Simulation summary

| Compound | Functional | Volume [Å³ per atom] |
|---|---|---|
| HT-CuCN | r2SCAN | 16.3 |